Computed values

r²SCAN gives a tellurium-for-scandium substitution in scheelite-type ScVO4 (1 in every 10 substituted) a substitution energy of 9.19 eV. HSE06 predicts that La2Sc2N2O3 [Cm] has a theoretical bandgap energy of 2.65 eV.